First-principles data

1. Cs2 F6 Si1 in Fm-3m: r²SCAN optical dielectric constant 1.97, min. optical phonon freq. (Γ point) 66 1/cm, maximum zone-center phonon frequency with LO-TO splitting 772 1/cm
2. cubic K2SiF6: r²SCAN optical dielectric constant 1.86, min. optical phonon freq. (Γ point) 69 1/cm, maximum zone-center phonon frequency with LO-TO splitting 807 1/cm
3. F6 Rb2 Si1 in P-3m1: PBEsol optical dielectric constant 2.08, min. optical phonon freq. (Γ point) 63 1/cm, maximum zone-center phonon frequency with LO-TO splitting 775 1/cm
4. F6 K2 Zr1 in C2/c: r²SCAN optical dielectric constant 2.27
5. F6 Mg1 Sn1 in Fm-3m: PBEsol optical dielectric constant 1.97, min. optical phonon freq. (Γ point) -43 1/cm, maximum zone-center phonon frequency with LO-TO splitting 660 1/cm
6. Ca2 Cl1 Sb1 in R-3m: r²SCAN optical dielectric constant 5.97
7. K1 Li1 Te1 in P63/mmc: r²SCAN optical dielectric constant 4.04
8. Cs2 F6 Sn1 in P-3m1: r²SCAN optical dielectric constant 2.20, min. optical phonon freq. (Γ point) 56 1/cm, maximum zone-center phonon frequency with LO-TO splitting 577 1/cm